DFT results

| Compound | Case | Method | Remark | Breaking Rh-N bond distance at the TS [angstrom] | ν_imag of the transition state (magnitude, slab frozen) [1/cm] | net Bader charge on the adsorbate in the activated complex [e] | Zero-point energy correction to the forward activation energy [eV] |
|---|---|---|---|---|---|---|---|
| reaction Rh(Me-amd)(CO)2* → Rh(CO)2* + Me-amd* on Rh(111) precovered with 5.7 NH per nm² | 1.57 nm² cell, Me-amd: N,N'-dimethylacetamidinate | rev-vdW-DF2 | the barrier may be too high, as the path starts above the reactants' lowest state | 2.29 | 41 | -0.65 | -0.02 |